Simulation summary

Calculations on Li2Cu2TiS4 (I-42m) (1 + 1 superlattice) with PET-OMAD-S (machine-learned potential) yield a formation energy per atom of -0.93 eV/atom. With DFT-LDA, we obtain for Nb2Mo3W3 (R-3m) (2 + 2 superlattice) a formation energy per atom of -0.07 eV/atom.